Calculated properties

crystal  space group  method  mixing enthalpy with respect to I-4m2 HfZrSi2O8 and I-4m2 HfZrGe2O8 [meV per atom]
Hf2Zr2SiGe3O16  P-4m2  GGA-PBEsol  4.376